First-principles data

According to DFT (LDA), Li2Mg2BiAs (P-4m2, no. 115) (remark: doubtful: it includes the strain energy of another functional's geometry) has an energy of mixing from LiMgAs and LiMgBi in the F-43m structure of 29.12 meV/atom.